{"formula": "ScAg₅Se₄", "sg": "C2/m, #12", "xc": "r²SCAN", "interband imaginary permittivity ε″ at 3 eV": 8.9, "interband imaginary permittivity ε″ at 5 eV": 6.6}
{"formula": "ZnCuYCa", "sg": "P4mm, #99", "xc": "r²SCAN", "interband imaginary permittivity ε″ at 0.5 eV": 104, "interband imaginary permittivity ε″ at 0.75 eV": 41, "interband imaginary permittivity ε″ at 1 eV": 28, "interband imaginary permittivity ε″ at 1.25 eV": 19, "interband imaginary permittivity ε″ at 1.5 eV": 11, "interband imaginary permittivity ε″ at 2 eV": 6.2}
{"formula": "Zr₈O₂N", "sg": "P3̄m1, #164", "xc": "r²SCAN", "interband imaginary permittivity ε″ at 3 eV": 11, "interband imaginary permittivity ε″ at 5 eV": 7.6}
{"formula": "InPd₂Sb", "sg": "P6̄m2, #187", "xc": "r²SCAN", "interband imaginary permittivity ε″ at 3 eV": 10, "interband imaginary permittivity ε″ at 5 eV": 6.5}
{"formula": "GaPt₂Pd₈", "sg": "C2/m, #12", "xc": "r²SCAN", "interband imaginary permittivity ε″ at 0.5 eV": 156, "interband imaginary permittivity ε″ at 0.75 eV": 89, "interband imaginary permittivity ε″ at 1 eV": 57, "interband imaginary permittivity ε″ at 1.25 eV": 41, "interband imaginary permittivity ε″ at 1.5 eV": 30, "interband imaginary permittivity ε″ at 2 eV": 19}
{"formula": "Sn₄IrRh₃La₂", "sg": "P4̄m2, #115", "xc": "r²SCAN", "interband imaginary permittivity ε″ at 3 eV": 8.8, "interband imaginary permittivity ε″ at 5 eV": 7.6}
{"formula": "BaAuZn2", "sg": "Cmcm", "xc": "r²SCAN", "interband imaginary permittivity ε″ at 0.5 eV": 58, "interband imaginary permittivity ε″ at 0.75 eV": 51, "interband imaginary permittivity ε″ at 1 eV": 33, "interband imaginary permittivity ε″ at 1.25 eV": 24, "interband imaginary permittivity ε″ at 1.5 eV": 23, "interband imaginary permittivity ε″ at 2 eV": 14}
{"formula": "PtTi₂P₂", "sg": "P6₃/mmc, #194", "xc": "r²SCAN", "interband imaginary permittivity ε″ at 3 eV": 10, "interband imaginary permittivity ε″ at 5 eV": 8.8}